DFT results

Q: What does rev-vdW-DF2 give for outward diffusion of H at the Mo(100) surface (the most weakly bound atom of an adsorbed layer of 15.1 H atoms/nm² (12 per cell), with the others left on the surface, from its most stable site up to 2.15 Å deep to that on the surface) (remark: not checked against measurements)?
A: The overall barrier (without zero-point energy) is 0.16 eV, the zero-point correction to the barrier is -0.04 eV and the rate prefactor (300 °C) is 1.1e+13 s⁻¹.

Task: estimate the RPBE//r²SCAN+rVV10 result for the reaction O-SiH(NMe2)(OH)* + H2O → O-SiH(OH)2* + HNMe2 (co-reactant's ligand exchange; following O-H* + SiH(NMe2)3 → O-SiH(NMe2)2* + HNMe2 and then O-SiH(NMe2)2* + H2O → O-SiH(NMe2)(OH)* + HNMe2; the grafted Si is bonded to one O of the surface) on α-cristobalite SiO2(101) with 4.9 single silanols per nm² (1.63 nm² cell) (remark: r2SCAN+rVV10 missed its lab check on barriers; a higher saddle may lie on the way; the path ends above the lowest product, and the step's own rise may be far lower).
Answer: overall barrier (largest rise from any state to a later one, desorption included) 0.84 eV